We ran HSE on the (100) surface of Cs2VF4 (space group I4/mmm) (6.3 Å film) (remark: not the ground state) and found that its IP is 2.50 eV.
We ran HSE on the (101) surface of tetragonal Co<sub>2</sub>RbSe<sub>2</sub> (space group I4/mmm) (film thickness 11.0 Å) (remark: doubtful) and found that its IP is 3.98 eV.
When the (101) surface of tetragonal scheelite BiVO4 (space group I41/a) (4.7 Å film) is calculated with r2SCAN+D3(BJ)-ATM, the IP is 6.89 eV.
When the (101) surface of tetragonal Cl<sub>4</sub>K<sub>2</sub>O<sub>2</sub>Os (space group I4/mmm) (film thickness 5.4 Å) is calculated with HISS, the IP is 7.94 eV.
We ran GGA-PBEsol on the (001) surface of monoclinic NbO<sub>4</sub>Rh (space group P2/c) (film thickness 12.8 Å) and found that its IP is 5.80 eV.
When the (001) surface of LuNbO4 (space group C2/m) (20.2 Å film) is calculated with GGA-PBEsol, the IP is 7.39 eV.
We ran HSE on the (11-20) surface of LaSF (space group P-6m2) (8.2 Å film) and found that its IP is 5.94 eV.
When a sheet of 14H-PbI2 (space group P3m1) (3 layers) is calculated with HSE, the IP is 6.74 eV.